Q: What does r2SCAN ΔSCF on r2SCAN+rVV10 geometries give for a surface W atom (bonded to 10 W, and to Mo of the adsorbate; level with the adsorbate-free surface's top heavy atom; one of 2 alike) beside reacted MoOCl4 (split into Cl2Mo (on W), O (on W) and 2 × Cl (on W)) on clean W(110) surface (coverage 0.88 per nm²) (remark: its lab check passed, but had no case like this; other products may be lower)?
A: The W 4f7/2 core-electron binding energy (CEBE) from EF on a scale anchored to one measured line is 30.89 eV, the XPS chemical shift of W 4f7/2 from the substrate component is -0.50 eV, the ΔBE_initial(W 4f7/2) vs. substrate peak is -0.48 eV and the final-state component of the W 4f7/2 CLS (referenced to the substrate line) is -0.02 eV.